Calculated properties

r2SCAN+D3(BJ) gives ZrVS4 (Cm) a ρ_calc of 3.815 g/cm^3, an avg. NN distance r_NN of 2.424 Å, a lattice parameter a of 11.96 Å, a b of 3.388 Å, a cell parameter along the c axis of 5.896 Å and a β (conventional cell) of 99.96 degrees.